DFT results

formula & symmetry & case & functional & remark & log10 of the vacancies per host atom needed to trap half of the C (100 °C) & log10 of the vacancies per host atom needed to trap half of the C (400 °C) & log10 of the vacancies per host atom needed to trap half of the C (800 °C) \\
\hline
platinum dialuminide & Fm$\bar{3}$m & C trapped at a vacancy of Pt & RPBE on rescaled r²SCAN geometries & not checked against measurements; a lower, broken-up form of the interstitial isn't counted & -33.7 & -19.1 & -12.4 \\